Simulation summary

Calculations on tetragonal TaW6 (I4/mmm) (-0.75% equibiaxial strain in (001)) with DFT-PBE yield a total energy per atom referenced to zero strain of 3.161 meV per atom and a half-trace of the in-plane stress tensor (compression negative) of -4.133 GPa.

Calculations on trigonal Al2AsP (P3m1) (uniaxial [11-20] strain of +1.5%) with DFT-r2SCAN yield a total energy per atom referenced to zero strain of 1.878 meV per atom and a uniaxial tensile stress (negative in compression) of 1.839 GPa.

Calculations on tetragonal Cu3PTe4 (I-42m) (biaxially strained by +2% in the (100) plane, cell otherwise fixed) with MACE-MPA-0 (machine-learned potential) yield a total energy per atom referenced to zero strain of 6.625 meV per atom and a half-trace of the in-plane stress tensor (compression negative) of 1.939 GPa.

With PET-OMAD-S (machine-learned potential), we obtain for rhombohedral AuPd (R-3m) (-1% equibiaxial strain in (10-10)) a total energy per atom referenced to zero strain of 1.933 meV per atom and a half-trace of the in-plane stress tensor (compression negative) of -2.003 GPa.

With CHGNet 0.3.0 (machine-learned potential), we obtain for monoclinic HfO8Zr3 (C2/m) (uniaxial [010] strain of -4.5%) a total energy per atom referenced to zero strain of 23.96 meV per atom and a uniaxial tensile stress (negative in compression) of -13.00 GPa.

Calculations on monoclinic AgP2 (P2_1/c) (biaxially strained by +2% in the (001) plane, cell otherwise fixed) with PET-MAD-S 1.6 (machine-learned potential) yield a total energy per atom referenced to zero strain of 6.812 meV per atom and a half-trace of the in-plane stress tensor (compression negative) of 2.694 GPa.

With PET-MAD-S 1.6 (machine-learned potential), we obtain for β′-AgZn ([001]–[110] shear strain: +1.5%) a total energy per atom referenced to zero strain of 0.695 meV per atom and a shear stress of 0.937 GPa.

With DFT-PBEsol, we obtain for trigonal HgMgS3Zn (P3m1) (-2.4% equibiaxial strain in (0001)) a total energy per atom referenced to zero strain of 8.696 meV per atom and a half-trace of the in-plane stress tensor (compression negative) of -2.553 GPa.

Calculations on orthorhombic MoPt2Si3 (Pmc2_1) (uniaxial [100] strain of +1%) with PET-OMat-S (machine-learned potential) yield a total energy per atom referenced to zero strain of 0.840 meV per atom and a uniaxial tensile stress (negative in compression) of 1.818 GPa.

Calculations on tetragonal InLiO2 (I4_1/amd) (uniaxial [001] strain of -1%) with DFT-PBEsol yield a total energy per atom referenced to zero strain of 0.209 meV per atom and a uniaxial tensile stress (negative in compression) of -0.615 GPa.

With EAM (force field), we obtain for cubic FeNi6Pt (Fm-3m) (uniaxial [111] strain of -1.5%) a total energy per atom referenced to zero strain of 2.347 meV per atom and a uniaxial tensile stress (negative in compression) of -4.545 GPa.

With MACE-MPA-0+D3(BJ) (machine-learned potential), we obtain for Ga2Al2GeO8 (C2/m) (+2.4% uniaxial strain along [001]) a total energy per atom referenced to zero strain of 4.210 meV per atom and a uniaxial tensile stress (negative in compression) of 5.271 GPa.

With PET-OMat-S (machine-learned potential), we obtain for trigonal LuO3Y (P3m1) (uniaxial [11-20] strain of +1%) a total energy per atom referenced to zero strain of 0.159 meV per atom and a uniaxial tensile stress (negative in compression) of 0.446 GPa.

Calculations on Zn2HfSnO6 (R3) (-1.6% biaxial strain in the (10-10) plane) with MACE-MPA-0 (machine-learned potential) yield a total energy per atom referenced to zero strain of 4.511 meV per atom and a half-trace of the in-plane stress tensor (compression negative) of -3.833 GPa.

Calculations on rhombohedral BiSb7Te12 (R3m) (-1% equibiaxial strain in (0001)) with PBE+D3 yield a total energy per atom referenced to zero strain of 1.475 meV per atom and a half-trace of the in-plane stress tensor (compression negative) of -0.710 GPa.

Calculations on rhombohedral Mo2Nb2W (R-3m) (-3% equibiaxial strain in (0001)) with DFT-r2SCAN (remark: doubtful) yield a total energy per atom referenced to zero strain of 28.24 meV per atom.